Simulation summary

hybrid DFT (HSE06) predicts that dangling bond on a Ge atom bonded to three Ge, with added OH, near the interface of Al₂O₃ on Ge(001) (distance from interface 1 0.3 Å, within Ge, upper (001) face adjoining Al₂O₃) (remark: one site in one model; the passivant also bonds to other atoms) has a total spin moment in charge state 0 of 0.00 Bohr magnetons.
r2SCAN with HSE06 band edges predicts that Ru in an interstitial position in ordered Mg₀.₂₅Zn₀.₇₅Se in P4̄3m (ordered alloy, elemental reference states for all atomic chemical potentials) (remark: a lower state may be missing; not checked against measurements) has a defect formation energy E^f for a mid-gap Fermi level of 3.22 eV and a lowest-formation-energy charge state at midgap of 1 e.